First-principles data

- SrHfPtAu2 (P21/m): r2SCAN ρ_calc 12.90 g/cm3, energy above the convex hull of competing phases 57 meV/atom, cohesion energy 5.04 eV atom⁻¹, Fermi-level density of states 0.39 per eV per atom
- MnCo₂CuInSi (P4mm): r2SCAN ρ_calc 7.74 g/cm3, energy above the convex hull of competing phases 54 meV/atom, cohesion energy 4.23 eV atom⁻¹, Fermi-level density of states 0.33 per eV per atom
- ZrSiTe₄ (Cmc2₁): HSE06 theoretical band gap 0.81 eV
- ErFeZn₂ (P1): r2SCAN ρ_calc 8.42 g/cm3, energy above the convex hull of competing phases 51 meV/atom, Fermi-level density of states 0.54 per eV per atom
- ScKr₂F₇ (P4mm), (210) slab: r2SCAN (remark: may be polar) E_surf 0.25 J m⁻²
- MgSc₂TaS₆ (C2/m): r²SCAN+rVV10 ρ_calc 4.01 g/cm3, energy above the convex hull of competing phases 31 meV/atom, cohesion energy 5.49 eV atom⁻¹, Fermi-level density of states 0.07 per eV per atom
- CeMgScN3 (Imm2), (105) surface: r2SCAN E_surf 1.12 J m⁻²
- CrSnF7 (P2/c): r²SCAN+U+rVV10 net spin moment 0.00 μ_B/atom
- Nb3N4 (C2/m): r2SCAN ρ_calc 6.91 g/cm3, Fermi-level density of states 0.19 per eV per atom
- ZrTi₂O₅ (P2₁/c): r²SCAN+U ΔH_f -3.38 eV atom⁻¹
- Ni₁₂AlO₂₆ (R-3): r2SCAN bulk elastic modulus 70 GPa
- FeCo₂Al₄ (R-3m): r2SCAN volume per atom 13.0 Å^3/atom
- W₃CrFe₆Ge₂ (P3m1): r2SCAN ρ_calc 11.64 g/cm3, energy above the convex hull of competing phases 97 meV/atom, cohesion energy 5.22 eV atom⁻¹, Fermi-level density of states 0.41 per eV per atom
- Ge (P4₃2₁2), (101) slab: r2SCAN E_surf 0.78 J m⁻² [experiment: Ge (Fd-3m): surface energy 1.06 J/m² ({111} implied)]
- SrSc₂TiS₆ (P2₁/c): r2SCAN volume per atom 21.3 Å^3/atom
- TiV₂O₄ (P-3m1): r²SCAN+U (remark: the magnetic order is undecided) max. atomic moment 2.31 Bohr magnetons, J_s 0.00 T, ferromagnetic stabilization energy relative to the lowest competing magnetic order -98 meV per magnetic atom